Computed values

When monoclinic Rb2SnTe4Zn2 in #12 is calculated with DFT-PBEsol, the lowest optical phonon at the zone centre (negative if imaginary) is 40.03 cm⁻¹.